Si dangling bond with mixed back-bonding (two O, one Si) near SiO2-covered Si(001), model 2, 0.9 Å into the amorphous SiO2 from interface 1, total charge 0, reaction: Si-H + H′2 → Si-H′ + HH′ / HSE06 hybrid DFT (remark: one path at one site in one model; this method missed its lab check) / energy barrier from the initial state to the transition state: 2.29 eV / activation energy for the reverse reaction, Ea,r: 2.40 eV / energy of reaction (final minus initial state): -0.11 eV
bare Cu(111), MoCl5 adsorbed on a full inhibitor layer of pyridine (bound by pyridine → C5H4N* + ½ H2; 4.7 per nm²), less one molecule per cell,, 1.48 nm² cell, gas at 10 Pa / transition-state theory on rev-vdW-DF2//r²SCAN+rVV10 (remark: not checked against measurements; with estimated vibrations) / log10 θeq of the intact molecule at 400 °C, neglecting reactions: 0.0
tetragonal ZrO2 in P42/nmc with Ge on 6.25% of cation sites, dopants filling adjacent cation planes in sequence, normal to c of the polar phase, Zr30Ge2O64 supercell, zero stress / r²SCAN+rVV10 (remark: this method missed its lab check) / relative energy with respect to the ferroelectric Pca2_1 phase: -27.9 meV per formula unit
(2×2)-O_fcc/Ir(111) at θ_O = 0.25, surface Ir atom (bonded to 9 Ir, and to I of the adsorbate; 1.2 Å below the adsorbate-free surface's top heavy atom; one of 3 alike) beside intact adsorbed HfI4, adsorbate coverage of 0.98 per nm² / r²SCAN on r²SCAN+rVV10 geometries (remark: partly dissociated, with a bond stretched by over 18%; at best metastable, as a reacted form is lower; a bond of the surface opens) / ground-state partial charge on Ir from Bader analysis: -0.05 e / net Bader charge of the core-ionized iridium atom, core-hole charge included: -0.20 e / initial-state Ir 4f7/2 CLS range over like atoms (max − min): 0.29 eV